DFT results

crystal; space group; case; method; remark; result
4H-CSi; -; vacancy-boron pair (V_C–B_C), lowest-energy structure on the migration pathway; hybrid DFT (HSE06); "a rival form or path lies close; not checked against measurements"; "lowest eigenvalue of the elastic dipole tensor in charge state -1, with the Fermi level at the VBM (positive for lattice expansion) -10.3 eV; middle principal elastic dipole moment at charge -1, Fermi level at VBM (sign convention: positive expands the crystal) -0.3 eV; elastic dipole tensor, max. principal value (q = -1, EF at VBM, > 0 for expansion) 21.6 eV"
clean (110) surface of tungsten; -; "W atom (in C5O5W; bonded to 5 C, and to 3 W of the surface) of reacted W(CO)6 (split into C5O5W (on W) and CO (on W)), coverage 0.88 × 10¹⁴ cm⁻²"; r2SCAN+rVV10; other products may be lower; "shortest W–C bond length 2.02 angstrom; longest W–C bond length 2.25 angstrom; shortest bond length W-W (to the surface) 2.74 Å; longest bond length W-W (to the surface) 3.34 Å; vertical distance above the highest heavy atom of the adsorbate-free surface 2.2 angstrom"
the reaction Al(N(CH3)2)2* + CuCl* → Al(N(CH3)2)2Cl* + Cu* on Al-terminated θ-CuAl2(001); -; -; harmonic transition-state theory on RPBE//rev-vdW-DF2; "the surface itself rearranges; the barrier may be too low, as DFT didn't follow the whole path"; log10 of the reverse rate coefficient in s⁻¹ per surface site at 300 °C, for unit coverages of the reacting species 8.7
free pair of neutral krypton and rubidium atoms; -; lowest state found, E(AB) − E(A) − E(B); scalar-relativistic CCSD(T); not checked against measurements; "interaction energy ΔE_int at 3.5 Å 0.080 eV; interaction energy ΔE_int at 3.75 Å 0.044 eV"
non-crystalline SiO2 with 4.1 surface OH groups per square nanometer; -; "reaction O-H* + Ru(dmbd)(CO)3 → O-Ru(CO)3(dmbd·H)* (Ru(dmbd)(CO)3 = tricarbonyl(2,3-dimethylbutadiene)ruthenium) at a full inhibitor layer of acetic acid (bound by AcOH + OH* → C2H3O2* + H2O; 3.4 per nm²), less one molecule per cell,, supercell area 1.45 nm², p_gas = 10 Pa"; transition-state theory on r2SCAN+rVV10; "not checked against measurements; one patch of a glass that a learned potential made; the product can fall back, so it assumes a further step that takes 1 s; the slab has a lower form; with estimated vibrations"; "log10(r_net / s⁻¹) per site at 150 °C, competing reactions neglected -10.3; log10(r_net / s⁻¹) per site at 250 °C, competing reactions neglected -10.9; log10(r_net / s⁻¹) per site at 350 °C, competing reactions neglected -11.6"
perovskite SrSnO3; -; (001) film at +1% biaxial strain, space group Pnma, pseudocubic axes a ≤ b; DFT (LDA); the same calculation in PBEsol on the r2SCAN+rVV10 structure missed its lab check; "clamped-ion permittivity ε∞,a 4.44; high-frequency dielectric constant along b 4.44; cc component of the high-frequency dielectric tensor ε∞ 4.38"
F adsorbed on clean RuAl(110), coverage 16.0 nm⁻²; -; A = 1.00 nm² per surface cell; r2SCAN+rVV10; "a rebuilt layer, which a real surface needn't reach; r2SCAN+rVV10's magnetism here may be an artefact"; "average Bader charge of added F bonded to 2 Al, at least one of which lies more than 0.6 Å above it -0.94 e; d_avg(F–Al) for introduced F bound to 2 Al (the highest of them more than 0.6 Å above that F) 1.830 angstrom"
amorphous InGaZnO4; -; "O atom (bonded to 2 Ga and 1 Zn; 2.78 Å from the defect) at an O vacancy holding one H (charge +1; as H on metal; the missing O was bonded to 2 Ga and 1 Zn; nearest metals Ga at 1.8 Å, Zn at 2.0 Å, Ga at 2.8 Å, Zn at 3.2 Å and In at 3.3 Å)"; HSE06 on r2SCAN geometries; "such values missed their lab check; a learned potential made the glass"; ¹⁷O quadrupolar coupling constant C_Q 5.24 MHz
full-Heusler Pd2ScSn; -; relaxed using the r2SCAN functional; r2SCAN with spin–orbit coupling + Boltzmann transport with a constant mean free path; the same calculation in r2SCAN missed its lab check; "apparent carrier concentration from the magnitude of the mean Hall coefficient at 295 K 1.65 ×10²² cm⁻³; ratio of Hall mobility to mean free path (in nm) at 295 K 2.68 cm2/V·s"
the D513 Ni2Al3(11-20) / 7 atomic planes of N-terminated rock-salt TiN(111) / D513 Ni2Al3(11-20) junction; -; listed from the bottom up, matched at 3:14:3 surface cells, strained by up to 4.1%, each crystal's close-packed rows turned from the last one's by 17° then 17°; DFT-PBEsol; "the same calculation in r2SCAN missed its lab check; an idealized interface; a lower structure may exist"; adhesive work between TiN and the Ni2Al3 above it 3.94 J/m2
solution equilibrium I^- + [In(H2O)6]^3+ <=> [InI(H2O)5]^2+ + H2O with water as the solvent; -; -; r2SCAN-D4/SMD//B3LYP-D4 with no outer waters; "the same calculation in ωB97M-V/SMD missed its lab check; the method's mean absolute error on like measurements is 8.8 log units"; log stability constant (log₁₀ K) at 25 °C 9.1
Si(100)-(2×1) with H-Si-Si-H surface dimers (one H per dimer atom); -; reaction Si-H* + SiH4 → Si-SiH3* + H2, slab cell with a surface area of 1.18 nm²; HSE06-D3(BJ)//r2SCAN+rVV10; not checked against measurements; "energy of the adsorbed products relative to the separated reactants -0.33 eV; ΔE, separated reactants → separated products -0.28 eV; product desorption energy 0.05 eV"
Si0.5Ge0.5(100)-(2×1), with one H on each dimer atom; -; reaction Si-H* + GaMe3 → Si-GaMe2* + CH4 (ligand exchange on a hydrogen-ended surface), 1.22 nm² cell; HSE06-D3(BJ)//r2SCAN+rVV10; "not checked against measurements; one random arrangement of the alloy"; "activation energy with respect to the adsorbed reactant 1.10 eV; transition-state energy relative to the separated reactants 0.50 eV; activation energy of the reverse reaction starting from the adsorbed products 1.77 eV; Ea,overall incl. desorption (largest energy increase from any state to a later one) 1.10 eV"
freestanding ZrO2 membrane with (010) faces and 6 cation layers, derived from the polar oIII polymorph (Pca2_1); -; polar axis [001], NH3-covered surfaces (2 NH3/27 Å² each); r2SCAN on r2SCAN+rVV10 geometries; not checked against measurements; "surface energy σ (mean of both faces, relative to the crystal and free NH3 at 0 K) 0.7 J/m2; ΔE vs. bulk m-phase (P21/c) and free NH3 at 0 K 252.9 meV per cation; bulk energy difference ΔE, parent phase minus monoclinic (P21/c) phase 50.0 meV per cation; mean NH3 uptake energy per molecule, relative to the adsorbate-free film (negative if downhill) -0.950 eV"
Si3W5; I4/mcm; -; PBEsol + Boltzmann transport; "the same calculation in r2SCAN missed its lab check; the mean free path is too short for Boltzmann transport to be reliable"; "electrical resistivity due to phonon scattering at 373 K, current along a 59.6 μΩ cm; electron-phonon resistivity at 373 K along [001] 72.7 μΩ cm; direction-averaged phonon-limited resistivity at 373 K 63.4 μΩ cm"
initially bare wurtzite ZnO(10-10) with 1.5 × 10¹⁴ O cm⁻² each replaced by 2 Cl; -; A = 1.34 nm² per surface cell; HSE06//r2SCAN+rVV10; -; vacuum-level shift ΔE_vac from the unmodified surface, with the slab-interior potential as reference 0.59 eV
CTi; Fm-3m; manganese-on-titanium substitution (Mn_Ti), rich limits from the elemental reference phases or the onset of spontaneous vacancy formation, neglecting secondary compound phases; optB86b-vdW on r2SCAN geometries; not checked against measurements; "defect formation energy of dissolved Mn, Ti-rich chemical potentials, bulk Mn reference 1.51 eV; defect formation energy of dissolved Mn, C-rich chemical potentials, bulk Mn reference 0.65 eV"
hydroxylated m-HfO2(-111) surface (OH coverage: 2.3 nm⁻² terminal, 2.3 nm⁻² bridging); -; band of the Hf-O stretch of OH bonded to Hf (one mode per cell) at the reacting site after the step O-H* + HfI4 → O-HfI3* + HI, A_cell = 1.3 nm²; DFT-PBEsol; the product may have lower forms; mean bond distance of the stretching bonds 1.997 angstrom
O-vacancy defect close to the Al2O3-on-In0.5Ga0.5As(001) interface (In0.5Ga0.5As termination: As); -; 1.0 Å into the amorphous Al2O3 from interface 1, the upper As-terminated (001) face of In0.5Ga0.5As against Al2O3; hybrid DFT (HSE06); "one site in one model; shallow levels aren't counted; includes a wider rearrangement of the stack"; charge state stable throughout the band gap of In0.5Ga0.5As 0.00 e
gaseous VCl4; -; name: vanadium tetrachloride; ωB97X-D3(BJ); -; "V(center)–Cl(ligand) distance 2.118 angstrom; narrowest Cl–V–Cl angle 107 °; largest chlorine–vanadium–chlorine bond angle 111 °"
Cp adlayer on silicon-terminated NbSi2(10-12); -; lateral cell area: 1.53 nm²; optB88-vdW//rev-vdW-DF2; not checked against measurements; "mean energy of formation per adsorbate from CH4(g) and H2(g) at 0.7 per nm² 5.09 eV; mean energy of formation per adsorbate from CH4(g) and H2(g) at 1.3 per nm² 5.15 eV; mean energy of formation per adsorbate from CH4(g) and H2(g) at 2.0 per nm² 5.23 eV; mean energy of formation per adsorbate from CH4(g) and H2(g) at 2.6 per nm² 5.29 eV; mean energy of formation per adsorbate from CH4(g) and H2(g) at 3.3 per nm² 5.35 eV; mean energy of formation per adsorbate from CH4(g) and H2(g) at 3.9 per nm² 5.45 eV"
amorphous Mo36Si18N46; -; without spin; PBEsol on rescaled r2SCAN cells; "not checked against measurements; a learned potential made the glass"; density 6.67 g/cm3
SiF2I2 on the silicon-terminated PtSi(011) surface, Miller index referred to axes b < a < c; -; -; RPBE//rev-vdW-DF2; the same calculation in rev-vdW-DF2 missed its lab check; "adsorption energy (negative values indicate binding) 0.29 eV; ΔE_form (ref. HF(g), SiH4(g), HI(g), H2(g)) -3.08 eV"
gas-phase dissociative ionization e⁻ + GeH2(PMe3) → GeH(PMe3)⁺ + H + 2 e⁻; -; -; r2SCAN-D4//ωB97X-D3(BJ); not checked against measurements; Eth (thermochemical, 0 K) 9.16 eV
SiH3SiHSiH3(a) → SiH3SiH(a) + SiH3(a) at the Si-terminated Mo3Si(110) surface; -; -; harmonic transition-state theory on RPBE//rev-vdW-DF2; an adsorbate has partly split; "log₁₀ of the forward rate constant kf (s⁻¹) at 200 °C 8.5; log₁₀ of the forward rate constant kf (s⁻¹) at 300 °C 9.3; log₁₀ of the forward rate constant kf (s⁻¹) at 400 °C 9.8; log10 of the reverse rate coefficient in s⁻¹ per surface site at 300 °C, for unit coverages of the reacting species 4.9"
SiHF3 surface species on an WSi2(112) slab (tetragonal, Si-terminated); -; -; RPBE//rev-vdW-DF2; the same calculation in rev-vdW-DF2 missed its lab check; "adsorption energy (negative values indicate binding) 0.09 eV; formation energy w.r.t. HF(g) + SiH4(g) + H2(g) -3.43 eV"
gas-phase dissociative electron attachment e⁻ + Ir(acac)(chd) → Ir(chd) + acac⁻; -; acac: acetylacetonato, chd: 1,3-cyclohexadiene; r2SCAN-D4//ωB97X-D3(BJ); not checked against measurements; Eth (thermochemical, 0 K) 2.45 eV
Si3H8 adsorbed on Si-terminated ZrSi2(021) (axes c < a < b); -; -; detailed balance with unit sticking on optB88-vdW//rev-vdW-DF2; "the same calculation in rev-vdW-DF2 missed its lab check on binding energies; a pose with a barely broken bond is lower; some starts fell apart, so it may be short-lived"; "base-10 logarithm of the desorption rate constant in s⁻¹ at 200 °C 9.6; base-10 logarithm of the desorption rate constant in s⁻¹ at 300 °C 11.0; base-10 logarithm of the desorption rate constant in s⁻¹ at 400 °C 11.9"
wet-etch reaction in which HF in water breaks the Si-Si bond of silicon modeled as a Si(OH)3-SiH3 cluster; -; 4 additional explicit water molecules, 1 M etchant, associative mechanism; ωB97M-V/C-PCM//B3LYP-D4; this method missed its lab check; free energy of the product complex with respect to the isolated reactants at 25 °C -115.7 kJ mol⁻¹
free pair of neutral zinc and cesium atoms; -; pair potential normalized to the Coulomb repulsion of the bare nuclei, lowest electronic state obtained; scalar-relativistic r2SCAN; not checked against measurements; "screening function χ at an internuclear separation of 2.2 Å 0.000279; screening function χ at an internuclear separation of 2.4 Å 0.000180; screening function χ at an internuclear separation of 2.6 Å 0.000117; screening function χ at an internuclear separation of 2.8 Å 7.96e-05; screening function χ at an internuclear separation of 3 Å 5.12e-05; screening function χ at an internuclear separation of 3.25 Å 1.74e-05"
a-In–Ga–Zn–O with cation ratio In:Ga:Zn = 2:2:1; -; O atom (bonded to 2 Ga and 1 Zn at 1.82 to 1.99 Å), defect-free, melt-quenched sample 7; LAK on r2SCAN geometries; "such values missed their lab check; a learned potential made the glass"; ¹⁷O quadrupolar coupling constant C_Q 4.76 MHz
the product complex of the gas-phase reaction Al(CH3)3 + Si(NH2)(OSiH3)3 → Al(CH3)2(NH2) + Si(CH3)(OSiH3)3; -; "singlet; second reactant: a molecular model of an amino group on oxide; surface modeled: silicon oxynitride"; PBE0-D3(BJ)//ωB97X-D3(BJ); not checked against measurements; H − H(separated reactants) at 298 K -129.9 kJ mol⁻¹